Simulation summary

According to DFT (PBEsol), substitutional lead on the silicon site in trigonal Fe2Si (P-3m1) (substitution level 1/12) has a substitution energy of 4.58 eV.

According to DFT (r2SCAN), La substituting for Y (next to 3 As and 3 Bi) in Y6As2SbBi3 (P-1) (1 in 18) has a substitution energy of -0.13 eV.

According to r2SCAN+SOC, substitutional zinc on the aluminum site in tetragonal HfAlC2 (P4/mmm) (substitution level 1/8) has a substitution energy of 2.10 eV.

At the r2SCAN+rVV10 level, substitutional oxygen on the nitrogen site (site 1 of 4) in monoclinic ordered Sc0.125In0.875N (C2/m) (substitution level 1/16) shows a substitution energy of -2.18 eV.

At the PET-MAD-S 1.6 (machine-learned potential) level, substitutional rhodium on the silicon site in B20 CoSi (substitution level 1/16) shows a substitution energy of 1.76 eV.

At the DFT (PBEsol) level, substitutional arsenic on the sulfur site (site 2 of 2) in monoclinic ordered CuBS1.5Se0.5 (C2) (substitution level 1/12) shows a substitution energy of 1.69 eV.

At the DFT (r2SCAN) level, V substituting for Ta in TlTaF6 (Fm-3m) (1 in 4) shows a substitution energy of 3.49 eV.

According to TM, substitutional germanium on the arsenic site (9-fold site) in hexagonal SrRh6As4 (P-6m2) (substitution level 1/12) (remark: doubtful: it includes the strain energy of another functional's geometry) has a substitution energy of -0.35 eV.